MnPd6Au (P4/mmm) / DFT (r2SCAN) / Mn 3d electron count per atom (filled states): 5.4 / occupied Mn 3d band center relative to the Fermi level: -2.85 eV / Pd 4d electron count per atom (filled states): 9.3 / occupied Pd 4d band center relative to the Fermi level: -2.49 eV / Au 5d electron count per atom (filled states): 9.7 / occupied Au 5d band center relative to the Fermi level: -4.08 eV
BaAg<sub>3</sub> (R-3m) / DFT (r2SCAN) / Ba 5p electron count per atom (filled states): 6.0 / occupied Ba 5p band center relative to the Fermi level: -14.19 eV / Ag 4d electron count per atom (filled states): 9.9 / occupied Ag 4d band center relative to the Fermi level: -4.74 eV
Bi<sub>5</sub>Sb<sub>3</sub> (Cm) / r²SCAN+rVV10 / Bi 6s electron count per atom (filled states): 1.9 / occupied Bi 6s band center relative to the Fermi level: -11.02 eV / Bi 6p electron count per atom (filled states): 3.0 / occupied Bi 6p band center relative to the Fermi level: -2.96 eV / Sb 5s electron count per atom (filled states): 1.8 / occupied Sb 5s band center relative to the Fermi level: -9.12 eV
Y<sub>3</sub>Pt<sub>4</sub>Ge<sub>13</sub> (Cc) / DFT (r2SCAN) / Y 4d electron count per atom (filled states): 2.1 / occupied Y 4d band center relative to the Fermi level: -3.84 eV / Pt 5d electron count per atom (filled states): 8.9 / occupied Pt 5d band center relative to the Fermi level: -4.69 eV / Ge 4s electron count per atom (filled states): 1.5 / occupied Ge 4s band center relative to the Fermi level: -8.89 eV
KInSiS<sub>4</sub> (Cmcm) / r²SCAN+rVV10 / S 3p electron count per atom (filled states): 4.8 / normalized first moment of the occupied S 3p projected density of states about the VBM: -2.31 eV
Te<sub>2</sub>O<sub>3</sub>F<sub>2</sub> (P-1) / r²SCAN+rVV10 / F 2p electron count per atom (filled states): 5.6 / normalized first moment of the occupied F 2p projected density of states about the VBM: -3.76 eV
K3Na3N2O8 (Pbcn) / DFT (r2SCAN) / K 3p electron count per atom (filled states): 6.0 / normalized first moment of the occupied K 3p projected density of states about the VBM: -12.53 eV / N 2p electron count per atom (filled states): 1.6 / normalized first moment of the occupied N 2p projected density of states about the VBM: -7.19 eV / O 2p electron count per atom (filled states): 4.8 / normalized first moment of the occupied O 2p projected density of states about the VBM: -2.19 eV
NbRuGe (P-62m) / DFT (r2SCAN) / Nb 4d electron count per atom (filled states): 4.2 / occupied Nb 4d band center relative to the Fermi level: -2.78 eV / Ru 4d electron count per atom (filled states): 7.4 / occupied Ru 4d band center relative to the Fermi level: -2.83 eV / Ge 4s electron count per atom (filled states): 1.2 / occupied Ge 4s band center relative to the Fermi level: -10.01 eV
HfRuGa5 (P4/mmm) / DFT (r2SCAN) / Ga 4p electron count per atom (filled states): 2.0 / occupied Ga 4p band center relative to the Fermi level: -4.14 eV
Ba2UN3 (Cmme) / DFT (r2SCAN) / Ba 5p electron count per atom (filled states): 5.9 / normalized first moment of the occupied Ba 5p projected density of states about the VBM: -13.50 eV / U 6d electron count per atom (filled states): 2.2 / normalized first moment of the occupied U 6d projected density of states about the VBM: -3.36 eV / U 5f electron count per atom (filled states): 2.8 / normalized first moment of the occupied U 5f projected density of states about the VBM: -2.01 eV
TaCoAl (P-62m) / DFT (r2SCAN) / Ta 5d electron count per atom (filled states): 4.1 / occupied Ta 5d band center relative to the Fermi level: -2.88 eV / Co 3d electron count per atom (filled states): 7.9 / occupied Co 3d band center relative to the Fermi level: -2.45 eV / Al 3p electron count per atom (filled states): 2.4 / occupied Al 3p band center relative to the Fermi level: -3.75 eV
MgRhCuGa (Pmmm) / DFT (r2SCAN) / Ga 4p electron count per atom (filled states): 2.7 / occupied Ga 4p band center relative to the Fermi level: -3.86 eV
KCuCoSe<sub>3</sub> (P2<sub>1</sub>/m) / DFT (r2SCAN) / K 3p electron count per atom (filled states): 6.0 / occupied K 3p band center relative to the Fermi level: -14.38 eV / Cu 3d electron count per atom (filled states): 9.6 / occupied Cu 3d band center relative to the Fermi level: -2.64 eV / Co 3d electron count per atom (filled states): 7.7 / occupied Co 3d band center relative to the Fermi level: -1.64 eV
Ca2AuGeSi2 (Fmmm) / DFT (r2SCAN) / Au 5d electron count per atom (filled states): 9.7 / occupied Au 5d band center relative to the Fermi level: -5.65 eV / Ge 4s electron count per atom (filled states): 1.4 / occupied Ge 4s band center relative to the Fermi level: -9.33 eV / Ge 4p electron count per atom (filled states): 3.5 / occupied Ge 4p band center relative to the Fermi level: -3.26 eV
C<sub>8</sub>H<sub>12</sub>IN<sub>3</sub> (P-1) / r²SCAN+rVV10 / C 2p electron count per atom (filled states): 2.8 / normalized first moment of the occupied C 2p projected density of states about the VBM: -5.88 eV / H 1s electron count per atom (filled states): 0.7 / normalized first moment of the occupied H 1s projected density of states about the VBM: -6.32 eV / N 2p electron count per atom (filled states): 3.2 / normalized first moment of the occupied N 2p projected density of states about the VBM: -5.41 eV
YbHgPb (P6<sub>3</sub>/mmc) / DFT (r2SCAN) / Pb 6s electron count per atom (filled states): 1.5 / occupied Pb 6s band center relative to the Fermi level: -8.92 eV / Pb 6p electron count per atom (filled states): 3.1 / occupied Pb 6p band center relative to the Fermi level: -2.51 eV